Formula & Space group & Case & Theory & Remark & Result & experiment \\
\hline
Lu₂YAlO₆ & R3̄, No. 148 & - & PET-MAD-S 1.6+D3(BJ) (machine-learned potential) & without LO-TO splitting & highest-frequency Γ mode without LO–TO splitting 673 cm⁻¹ & - \\
LaCuZn₂ & R3m, No. 160 & - & WC & - & calculated band gap E_g 0.0 eV & - \\
rhombohedral Bi₂Se₃ & - & uniaxial strain ∥ [112̄0]: +1.2% & sX-LDA & - & calculated band gap E_g 0.6 eV & unstrained Bi2Se3 (R-3m): band gap = 0.3 eV (298 K) \\
LiCa2AgBr6 & R3 & - & DFT-HSE06 & without LO-TO splitting & highest-frequency Γ mode without LO–TO splitting 220 cm⁻¹ & - \\
pyrite-type ZnO₂ & - & +1% (110) biaxial strain, out-of-plane dimension fixed & DD-r2SCANH & - & calculated min. direct gap 5.798 eV & - \\
CsCd2BO3Cl2 & R32 & - & MS1 & - & electron effective mass m* 0.55 mₑ & - \\
NaRb₂TlBr₆ & R3̄, No. 148 & - & r2SCAN+rVV10 & - & electron effective mass m* 0.51 mₑ & - \\
Sc₆InBi₂S₃ & C2/m, No. 12 & - & vdW-DF3-opt2 & - & E_f -1.3 eV per atom & - \\
BaGeS₂ & Pm, No. 6 & - & DFT-PBEsol & - & G_Hill 24.54 GPa; Young's modulus (Voigt–Reuss–Hill average) 62.05 GPa; isotropic Poisson ratio (VRH) 0.264; polycrystalline P-wave velocity 4.122 km/s; polycrystalline transverse sound velocity 2.333 km/s & - \\
Mg₂Cd₅STe₆ & R3m, No. 160 & +2.4% (0001) biaxial strain, out-of-plane dimension fixed & DFT-HSE06 & - & lowest zone-center optical phonon frequency (negative if imaginary) 18.51 cm⁻¹ & - \\
Li₂TiN₂ & P3̄m1, No. 164 & same cell size and shape as Li₂HfN₂ & DFT-r2SCAN & - & average distance from each atom to its closest neighbor 2.079 Å; average distance from the Ti site to its 6 nearest neighbors 2.177 Å & - \\
InBiTe₂ & R3̄m, No. 166 & - & DFT-HSE06 & - & K_0 31 GPa & - \\